Computed values

PBE0-D3(BJ) gives gaseous PMe2Ph a dipole moment of 1.27 D, an energy of the highest occupied molecular orbital of -6.23 eV, a computed HOMO/LUMO gap, ΔEH-L of 5.72 eV, a zero-point vibrational energy of 438.3 kJ mol⁻¹, a standard absolute molar entropy, 298 K of 400 J/(mol K) and a wavenumber of the strongest IR-active mode in the harmonic approximation of 718 cm-1. r²SCAN predicts that the S_O-O_i complex in low quartz (SiO2) (charge +1, C1 symmetry, local vibrational mode: the only one, mainly a stretch of S-O, in a phonon gap) (remark: its lab check passed, but had no case like this) has a harmonic wavenumber shift Δν on substituting ¹⁸O for ¹⁶O at the defect's oxygen site of -38.6 cm-1 and a Δω_harm (³²S → ³⁴S, one S at 1.58 Å from the defect O atom) of -5.2 cm-1. r²SCAN predicts that an In atom (neighbours O at 2.09, 2.15, 2.18, 2.36, 2.36 and 2.41 Å; nearest metal Zn at 2.93 Å; 5.06 Å from the defect) at an O vacancy holding one H (charge 0; as H on metal; the missing O was bonded to 1 In, 1 Ga and 2 Zn; nearest metals Ga at 1.8 Å, Zn at 2.1 Å, In at 2.4 Å, Zn at 2.6 Å and Ga at 2.6 Å) in a-InGaZnO4 (cooling rate 270 K/ps) (remark: not checked against measurements; a learned potential made the glass; this method's Ga and In couplings were 30 to 70% too small in two measured radicals; the isotropic part lacks core polarization; this form is never the stable one in HSE06) has an isotropic hyperfine constant A_iso of ¹¹⁵In of 48.3 MHz, an A_min(¹¹⁵In) (hyperfine principal value of smallest magnitude) of 47.1 MHz, a ¹¹⁵In hyperfine interaction along the principal axis of second-strongest coupling of 47.2 MHz and a largest-magnitude principal value of the ¹¹⁵In hyperfine tensor of 50.5 MHz. transition-state theory on rev-vdW-DF2//r2SCAN+rVV10 predicts that the reaction C3H9Si* + H2O → C3H10OSi + H* at a full inhibitor layer of (dimethylamino)trimethylsilane (bound by SiMe3(NMe2) + H* → SiC3H9* + C2H7N; 2.7 per nm²) on amorphous Al2O3 film surface with an areal OH density of 7.2/nm² (1.11 nm² surface unit cell, gas-phase pressure of 10 Pa) (remark: r2SCAN+rVV10 missed its lab check on layers' densities and losses; a higher saddle may lie on the way; a lower path may exist; one patch of a glass that a learned potential made; the slab has a lower form; with estimated vibrations) has a log10 of the net rate per site in s⁻¹ at 150 °C, ignoring competing reactions of -10.7, a log10 of the net rate per site in s⁻¹ at 250 °C, ignoring competing reactions of -8.5, a log10 of the net rate per site in s⁻¹ at 350 °C, ignoring competing reactions of -7.1 and a log10 of the net rate per site in s⁻¹ at 450 °C, ignoring competing reactions of -6.0. HSE predicts that the point defect Al_Zr in orthorhombic ordered Hf0.5Zr0.5O2 (Cmmm) (remark: a further charge may be stable; not checked against measurements) has a max. stable charge state q of 3 e and a minimum stable charge state of -1 e. GGA-PBEsol predicts that V_Zr–V_Si complex in orthorhombic ZrSi (Cmcm) (remark: the same calculation in r2SCAN missed its lab check on diffusion in compounds; a lower path may exist) has a migration energy Em (∥ b) of 2.90 eV and a b-axis diffusion activation energy, E_f + Em, stoichiometric crystal at 300 °C of 7.17 eV. CCSD(T)//ωB97X-D3(BJ) gives the gas-phase dissociative ionization e⁻ + GaMe3(AsH3) → GaMe2(AsH3)⁺ + CH3 + 2 e⁻ (remark: not checked against measurements) a thermochemical reaction threshold ΔE(0 K) of 8.55 eV. GGA-PBEsol predicts that the band of the umbrella of CH3 bonded to Si (mixed with the bend of CH bonded to three C; 2 modes per cell) at the reacting site after the step C-H* + SiMe3(NMe2) → C-SiMe3* + HNMe2 on hydrogen-terminated diamond (111) surface with one H on each surface C (0.9 nm² per periodic cell) (remark: not checked against measurements; the product may have lower forms; rough, from few k-points) has an in-plane infrared intensity Ix + Iy per cell of 17 km/mol. optB88-vdW//r2SCAN+rVV10 gives the reaction [C6H17N2Si]* + Ru(EtCp)2 → EtCp* + [C6H17N2Si]Ru(EtCp)* (Ru(EtCp)2 = bis(ethylcyclopentadienyl)ruthenium) at a full inhibitor layer of bis(dimethylamino)dimethylsilane (bound by SiMe2(NMe2)2 → SiC6H17N2* + ½ H2; 2.0 per nm²) on pristine Mo(110) (in-plane cell area 1.54 nm²) (remark: not checked against measurements; from a constrained structure, not a true saddle) a saddle-point energy relative to the isolated reactants of 4.38 eV and an activation barrier relative to the adsorbed state of 5.38 eV. harmonic transition-state theory on RPBE//rev-vdW-DF2 predicts that the reaction (EtCp)* → cyclo[C(CH2CH2)CHCHCHCH]* + H* on Ru(10-11) has a lg(k_fwd/s⁻¹) at 200 °C of 7.1, a lg(k_fwd/s⁻¹) at 300 °C of 8.1, a lg(k_fwd/s⁻¹) at 400 °C of 8.7 and a base-10 logarithm of the per-site reverse rate constant in s⁻¹ at 300 °C and unit coverages of 6.5. HSE06 ΔSCF on r2SCAN+rVV10 geometries predicts that a Cl atom (bonded to Zr, and to Hf of the surface; one of 2 alike) of intact adsorbed ZrCl4 on bare monoclinic HfO2(-111) (coverage 0.76 per nm²) (remark: its lab check passed, but had no case like this; partly dissociated, with a bond stretched by over 18%) has a Cl 2p3/2 core ionization energy (relative to the vacuum level of the surface with no adsorbate, calibrated using one experimental peak) of 203.79 eV. optB88-vdW//rev-vdW-DF2 gives N,N'-dimethylacetamidinate on NiSi(111) with mixed Ni–Si termination (1.16 nm² cell, Me-amd: N,N'-dimethylacetamidinate) (remark: not checked against measurements; a forced packing, past saturation) an average formation energy ΔE_form per adsorbed species at 4.3 adsorbates/nm², with gaseous CH4, NH3 and H2 as references of 3.49 eV and an average formation energy ΔE_form per adsorbed species at 5.2 adsorbates/nm², with gaseous CH4, NH3 and H2 as references of 4.20 eV.